DFT results

| compound | space group | case | method | remark | indium-115 isotropic HFC constant [MHz] | ¹¹⁵In dipolar hyperfine coupling T (A∥ = A_iso + 2T) [MHz] |
|---|---|---|---|---|---|---|
| bixbyite indium oxide | Ia-3, cubic | Cu-for-In substitution (Cu_In), charge +1, spin 3/2, on the In site with 6 O at a mean 2.18 Å, about C1 symmetry, nucleus: In with 5 O at 2.09 to 2.18 Å, 3.49 Å from the atom with the most spin | HSE06 | the ground state is unsure; the isotropic part lacks core polarization | -88.0 | 0.92 |